## Cu2PrGe2 (I4/mmm), V_{Pr} (q = 0), 25 atoms per supercell
r2SCAN meta-GGA results
average DOS within approximately ±0.4 eV of the Fermi level: 0.507 states/eV per atom
spin polarisation of the electronic states near the Fermi level: 34.84 %
total magnetization of the cell: 8.961 μB
max. atomic spin moment m_s: 1.966 μB

## Pd2SrS4 (P21/m), V_{Sr} (q = 0), 28-atom simulation cell, with respect to the elemental phases
MS2 results
remark: doubtful: it includes the strain energy of another functional's geometry
E_f: 6.24 eV

## SnPdF6 (P-31c), Cr_{Pd}, 1 out of 6
DFT (PBEsol) results
average DOS within approximately ±0.4 eV of the Fermi level: 0.188 states/eV per atom
spin polarisation of the electronic states near the Fermi level: -99.63 %
max. atomic spin moment m_s: 2.534 μB

## CaAsP (Pm)
vdW-DF2 results
mean atomic volume: 23.8 Å^3/atom

## CuAuSrGe2(1 0 0) slab (I-4m2), t_film = 6.5 Å
HSEsol results
average DOS within approximately ±0.2 eV of the Fermi level: 0.359 states/eV per atom

## Co4AgAl5 (P4/mmm), (110) surface, 4.0 Å film
HISS results
average DOS within approximately ±0.2 eV of the Fermi level: 0.353 states/eV per atom

## Sr3GeO5 (I4/mcm), B_{Ge}, 1 out of 4
HSE06 hybrid DFT results
remark: doubtful: it includes the strain energy of another functional's geometry
substitution energy E_sub: 0.69 eV

## B4PAsBiSb (Pm)
r2SCAN meta-GGA results
enthalpy of formation: 0.29 eV per atom

## ZrSeTe, Bi substituting for Se in a sheet, 1 in 12
DFT-LDA results
remark: doubtful: it includes the strain energy of another functional's geometry
substitution energy E_sub: 2.06 eV

## PtIrW2(1 1 0) slab (P4/mmm), t_film = 5.8 Å
HSE06 hybrid DFT results
calculated band gap E_g: 0.00 eV

## ordered Mg0.8Cd0.2Te (Cm)
PBEsol+D3 results
calculated largest energy gap near the Fermi level: 1.592 eV
calculated electronic gap between occupied and empty levels: 1.592 eV

## BaH2Ni3V2O10 (R-3m)
r2SCAN meta-GGA results
remark: not the ground state
max. atomic spin moment m_s: 1.649 μB

## Cd4HgS2Se3 (P1), Te substituting for S (next to 4 Cd), 1 in 6
r2SCAN meta-GGA results
calculated largest energy gap near the Fermi level: 0.726 eV
calculated electronic gap between occupied and empty levels: 0.726 eV

## W2S3Se (P2/m)
r2SCAN meta-GGA results
remark: doubtful: it includes the strain energy of another functional's geometry
enthalpy of formation: -0.82 eV per atom

## MoWLa2C3(0 1 0) slab (Cm), t_film = 3.4 Å
r2SCAN meta-GGA results
⟨d_NN⟩: 2.070 Å
z_max − z_min of the slab's atomic positions: 2.946 Å
shortest interatomic distance: 1.899 Å

## AuAsTe (Pca21), neutral Au-on-As antisite, 24-atom cell, from the pure elements
mBEEF results
remark: doubtful: it includes the strain energy of another functional's geometry
E_f: 1.10 eV